First-principles data

Task: estimate the DFT (r2SCAN) result for the (11-21) facet of hexagonal RhSn (P6/mmm).
Answer: surface energy γ 1.4 J/m^2

Q: What does DFT (r2SCAN) give for the (101) surface of SrCaLaCu2ZnSi3 (C2/m)?
A: The surface energy γ is 1.0 J/m^2.

Task: estimate the DFT (r2SCAN) result for the (010) facet of orthorhombic Ga4As2O9 (Pbam).
Answer: surface energy γ 0.6 J/m^2

Q: What does DFT (r2SCAN) give for the (001) facet of tetragonal MnCo4Ge6 (I-42m)?
A: The surface energy γ is 1.5 J/m^2.